First-principles data

crystal	system	theory	remark	intrinsic-atomic-orbital (IAO) charge of Si (ground state) [e]
SiO₂ film on (11-20)-oriented 4H-SiC	Si atom (bonded to 3 C at 1.89 to 1.95 Å and 1 Si at 2.46 Å; 1.8 Å from the defect's centre; 6.7 Å into the 4H-SiC from the interface) at a C vacancy (charge -2; 6.9 Å into the 4H-SiC from the interface) in a stack	hybrid DFT (HSE06)	one small model of the interface	0.63